## Ni-site Al substitution at the coincidence interface joining Pnma NiSi(010) to Ta-terminated WC-type TaN(0001), site of lowest segregation energy, one solute atom per 1.42 nm², near-coincidence match of 5:19 surface cells, in-plane rotation 7.4°, misfit accommodated by straining TaN 3.5% and -3%
r²SCAN results
remark: an idealized interface, with no sites tried inside the TaN
shortest Al-Ni distance from the solute: 2.35 Å
shortest Al-Si distance from the solute: 2.55 Å
shortest Al-Ta distance from the solute: 2.79 Å
Bader charge of the Al solute: 1.57 e
Voronoi volume of the Al solute: 14.4 Å³